HSE06 hybrid DFT run on Ag8PbMg16CdGa6S32 (P-42m) finished: net magnetization = 0.00 μB/atom